Simulation summary

Y5AgAu4 [P4/mmm] by DFT (r2SCAN) => Re(ε) at 633 nm -3.6, ε″(633 nm) 5.3
CaSe₄Br₆ [P1̄] by r²SCAN+rVV10 shifted to the HSE06 gap => refractive index extrapolated to infinite wavelength 2.65, optical permittivity ε_opt 7.00, refractive index at a wavelength of 589 nm 3.08, long-wavelength Δn 0.314, birefringence at 589 nm 0.473, photon energy at which the direct absorption coefficient reaches 1 μm⁻¹ 2.48 eV
BaSm₂ZnO₅ [Pnma] by r²SCAN shifted to the HSE06 gap => refractive index extrapolated to infinite wavelength 2.01, optical permittivity ε_opt 4.02, refractive index at a wavelength of 589 nm 2.04, long-wavelength Δn 0.023, birefringence at 589 nm 0.025, Abbe value 39
La₈Bi₃Sb₃ [C2] by r²SCAN+rVV10 => ΔEf -1.23 eV per atom
CeHfGe₂O₈ [I4̄m2] by DFT (r2SCAN) => ΔEf -2.74 eV per atom
Ba2MgF6 [P-3m1] by r²SCAN shifted to the HSE06 gap => photon energy at which the direct absorption coefficient reaches 1 μm⁻¹ 9.87 eV, calculated absorption onset relative to the band gap 0.30 eV, photon energy at which the direct absorption coefficient reaches 10 μm⁻¹ 10.07 eV, direct optical absorption coefficient α at λ = 589 nm 0.00 per μm, maximum theoretical PV efficiency for a 0.5-micrometer-thick absorber (direct absorption only) 0.0 %
Rh₃CuB₂ [C2/m] by DFT (r2SCAN) => avg. Bader vol. (Rh) 14.1 Å3, avg. Bader vol. (Cu) 10.9 Å3, avg. Bader vol. (B) 6.2 Å3
CsNpF₆ [R3̄] by r²SCAN+U => Np magnetic moment 1.78 μ_B
Rb₂ZnPH [P2₁/m] by r²SCAN+rVV10 shifted to the HSE06 gap => n (E ∥ c, λ = 589 nm) 2.21, refractive index at 589 nm normal to the bc plane 2.37, b-axis refractive index at 589 nm 2.87
EuAg2Al3 [P6/mmm] by DFT (r2SCAN) => abs. cross section per particle volume (small sphere in water, 400–700 nm) 15 μm²/μm³, abs. cross section per particle volume (small sphere in water, 700–1350 nm) 5.4 μm²/μm³
Ba₂AgAl₄Si₃ [P4̄m2] by DFT (r2SCAN) => wavelength of the reflectance dip 600 nm, R_min at the reflectivity dip 53 %
CuFe₂(AsO₄)₂(OH)₂ [P1̄] by r²SCAN+U => ΔEf -1.42 eV per atom
Mg₃OsO₆ [R3̄] by DFT (r2SCAN) => density of states at the Fermi level with spin-orbit coupling 0.30 per eV per atom, binding energy per atom relative to free atoms (SOC included) 5.21 eV per atom
TmNi₄Au [F4̄3m] by DFT (r2SCAN) (remark: metallic, and in good metals electrons carry most of the heat) => bulk modulus divided by modulus of rigidity 2.18, P-wave velocity VP 4.69 km s⁻¹, transverse speed of sound 2.50 km s⁻¹, average elastic wave velocity vm 2.80 km s⁻¹, TD 350 K, minimum lattice thermal conductivity 0.95 W/(m K)
Sc₄RhInGa₂ [R3̄m] by DFT (r2SCAN) => abs. cross section per particle volume (small sphere in water, 400–700 nm) 14 μm²/μm³, abs. cross section per particle volume (small sphere in water, 700–1350 nm) 6.7 μm²/μm³
Ta4BC2 [Cmcm] by DFT (r2SCAN) => avg. Bader vol. (Ta) 12.9 Å3, avg. Bader vol. (B) 13.1 Å3, avg. Bader vol. (C) 11.1 Å3